First-principles data

1. pristine Cu(100), ordered monolayer of the alkyne C20H38 (R-C≡CH → RCC* + ½ H2, R = octadecyl), 4.51 molecules per nm², 2 per cell: rev-vdW-DF2 (remark: not checked against measurements) energy of reaction per attached molecule starting from the unfunctionalised substrate and the gas (negative if downhill) -2.48 eV, SAM formation energy per area vs the unfunctionalized surface and gas-phase precursor (favorable when negative) -11.2 eV/nm², Φ_bare 4.81 eV
2. bare α-Al2O3(0001), ordered monolayer of the thiol C10H5F17S (R-SH → RS* + H*, R = 1H,1H,2H,2H-perfluorodecyl, H* on a surface anion), 3.41 molecules per nm², 2 per cell: rev-vdW-DF2 (remark: not checked against measurements) energy of reaction per attached molecule starting from the unfunctionalised substrate and the gas (negative if downhill) -2.12 eV, SAM formation energy per area vs the unfunctionalized surface and gas-phase precursor (favorable when negative) -7.2 eV/nm²